With DFT (r2SCAN), we obtain for Mg14ZnBi (P-6m2) a modulus of rigidity of 18 GPa and an E of 48 GPa.
With DFT (r2SCAN), we obtain for Cu2ZrSe2S (C2/m, no. 12) a modulus of rigidity of 24 GPa and an E of 63 GPa.
Calculations on BaCu2S2 (I4_1/amd, no. 141) with DFT (r2SCAN) yield a modulus of rigidity of 12 GPa and an E of 34 GPa.
Calculations on Ti3GeO8 (Cmmm, no. 65) with DFT (r2SCAN) yield a modulus of rigidity of 125 GPa and an E of 320 GPa.
With r²SCAN+rVV10, we obtain for cubic CsPbF3 (Pm-3m, no. 221) a modulus of rigidity of 19 GPa and an E of 49 GPa.
With DFT (r2SCAN), we obtain for Ca3Sn5 (Cmcm, no. 63) a modulus of rigidity of 20 GPa and an E of 50 GPa.
With r²SCAN+rVV10, we obtain for GaAl2N3 (Cm, no. 8) a modulus of rigidity of 125 GPa and an E of 313 GPa.
With DFT (r2SCAN), we obtain for Co2Al2Si (P-3m1, no. 164) a modulus of rigidity of 105 GPa and an E of 264 GPa.